Simulation summary

1. ilmenite-type NiMnO3, -3% biaxial (0001) strain at constant perpendicular cell length: DFT (PBEsol) lowest ω_opt(Γ) (< 0 if imaginary) 217.5 cm⁻¹
2. AuYBaTe3 in Cmcm: MACE-MPA-0 (machine-learned potential) formation energy from the elements -1.27 eV atom⁻¹
3. Ag2Ca3 in P-3m1: r2SCAN meta-GGA out-of-plane (c-axis) ρλ product 15.85 10⁻¹⁶ Ω m²
4. Cu4LiRh in F-43m: HISS cell volume per atom 12.9 Å3/atom
5. BiAl2CuSe2 in I-4m2: PET-OMAD-S (machine-learned potential) elastic constant C44 30.10 GPa, Hill-averaged Poisson ratio 0.336, longitudinal sound velocity v_l (polycrystalline) 3.979 km s⁻¹, v_t (polycrystal) 1.977 km s⁻¹, Debye temperature from elastic constants 227.6 K
6. CsRbLi4Cl6 in C2/m: DFT (PBEsol) ε(0) 12.1
7. ordered W0.25Mo0.75S2 in P-6m2: rVV10 (remark: without LO-TO splitting) highest optical phonon frequency at Γ 446 cm⁻¹
8. Ta2O5 in Pmmn, +3% uniaxial strain along [010]: DFT (PBEsol) (remark: without LO-TO splitting) highest optical phonon frequency at Γ 943 cm⁻¹
9. Cu3Au-type Pt3V, uniaxial [001] strain of -1.5%: DFT (PBEsol) total magnetic moment per atom 0.31 μB/atom [expt.: unstrained Pt3V (Cu3Au type, Pm-3m): saturation moment per atom = 0.0253 μB (atomically ordered)]
10. HgCs2ClBr3 in Immm, ε_biax = +1% in the (100) plane: r2SCAN meta-GGA calculated direct gap E_g,dir 2.439 eV
11. Ti3C2 in R-3m: r2SCAN meta-GGA out-of-plane (c-axis) ρλ product 22.30 10⁻¹⁶ Ω m²
12. gadolinium scandate in Pnma, uniaxial [001] strain of -1%: r2SCAN meta-GGA maximum local spin moment 6.915 Bohr magnetons, strain energy E_s 0.874 meV atom⁻¹, applied uniaxial stress (σ > 0 for tension) -2.216 GPa
13. SnHf2SiO8 in Cmm2: r2SCAN meta-GGA lowest ω_opt(Γ) (< 0 if imaginary) 77.50 cm⁻¹
14. HfV4Mo3 in P4/mmm: r2SCAN meta-GGA density 9.255 g/cm³, average distance from each atom to its closest neighbor 2.665 Å, unit cell dimension a 4.364 Å, length of lattice vector c 6.313 Å, Hf-site bond length averaged over the 8 nearest neighbours 2.752 Å
15. orthorhombic copper germanate, uniaxial strain ∥ [010]: -1.5%, transverse dimensions constant: r2SCAN+D3(BJ) (remark: not the ground state) maximum local spin moment 0.712 Bohr magnetons, strain energy E_s 2.887 meV atom⁻¹, applied uniaxial stress (σ > 0 for tension) -5.295 GPa
16. HfLaP2 in R-3m, using the SrHfP2 cell parameters: MS2 density of states within about 0.2 eV of the Fermi energy 0.371 states/eV per atom, Fermi velocity averaged over the Fermi surface 6.601 10⁵ m/s
17. IrRu3 in Pm-3m: HSE06 hybrid DFT (remark: doubtful: it includes the strain energy of another functional's geometry) formation energy from the elements 0.04 eV atom⁻¹
18. GaAl2B2N5 in Imm2: DFT (PBEsol) bulk modulus 250 GPa
19. Cs2PbBr6 in Fm-3m, on the lattice of Cs2TiBr6: r2SCANh calculated direct gap E_g,dir 1.101 eV
20. GaAgFr2F6 in Fm-3m, ε_biax = -0.75% in the (111) plane: HSE06 hybrid DFT unit cell dimension a 8.976 Å, density 6.775 g/cm³, average distance from each atom to its closest neighbor 2.234 Å, d_min(F–first shell) 1.917 Å, longest F–neighbour distance in the first coordination sphere 1.917 Å, strain perpendicular to the (111) plane 0.682 %
21. infinite-layer NiLaO2: DFT-LDA density of states within about 0.4 eV of the Fermi energy 0.346 states/eV per atom, maximum local spin moment 0.000 Bohr magnetons
22. MnCdTe2 in Pmm2: PBE0 (remark: not the ground state) total magnetic moment per atom 1.25 μB/atom
23. Ca2La4Sn2ON in I4/mmm: DFT (PBEsol) cell volume per atom 24.4 Å3/atom
24. In4GaPd in P4/mmm: DFT (PBEsol) (remark: doubtful) density of states within about 0.2 eV of the Fermi energy 0.318 states/eV per atom